DFT results

Crystal; System; Theory; Remark; Result
amorphous phase of ZrO₂; reaction Zr-O + CH3OH → Zr-OCH3 + H-O of one molecule with one Zr-O bond, transition state at one 2.02 Å bond chosen for its low TS energy, attacked Zr coordinated by 6 O, leaving O by 3 Zr at 130° and 132° to that bond; r2SCAN+rVV10; "a learned potential made the glass; other bonds change too; the attacked bond doesn't fully break"; "Bader atomic charge Q of the attacked zirconium centre 2.64 e; Bader charge on the leaving O atom -1.36 e; QTAIM charge of the molecule's O atom -1.23 e; Bader effective charge of the H atom that undergoes transfer 0.61 e"
amorphous phase of ZrSiO₄; reaction Zr-O + NH3 → Zr-NH2 + H-O of one molecule with one Zr-O bond, at one 2.19 Å bond picked as typical, with the attacked Zr bonded to 7 O, and the leaving O to 1 Si and 2 Zr at angles of 102° and 105° to the bond, before the molecule comes; r2SCAN+rVV10; a learned potential made the glass; "Bader atomic charge Q of the attacked zirconium centre 2.66 e; Bader charge on the leaving O atom -1.50 e"
amorphous Zr2Al2O7; reaction Zr-O + NH3 → Zr-NH2 + H-O of one molecule with one Zr-O bond, at one 2.03 Å bond picked for a low transition state and for a low product, with the attacked Zr bonded to 7 O, and the leaving O to 1 Al and 2 Zr at angles of 104° and 129° to the bond, in the product; r2SCAN+rVV10; "a learned potential made the glass; other bonds change too; the attacked bond doesn't fully break"; "Bader atomic charge Q of the attacked zirconium centre 2.66 e; Bader charge on the leaving O atom -1.42 e; QTAIM charge of the molecule's N atom -1.56 e; Bader effective charge of the H atom that undergoes transfer 0.63 e"